DFT results

## Ga2CS (space group R3m), (11-20) surface, 7.0 Å film
HSE06@PBE results
ionization potential: 5.73 eV

## KCuS2 (space group Cmcm), (100) surface, 13.5 Å film
PBEsol+D3(BJ) results
ionization potential: 4.55 eV

## CuCrS2 (space group R3m), (11-20) surface, 7.0 Å film
HSE06 results
ionization potential: 5.75 eV

## Sc2InN3 (space group P-3m1), (10-10) surface, 8.4 Å film
PBEsol results
ionization potential: 3.72 eV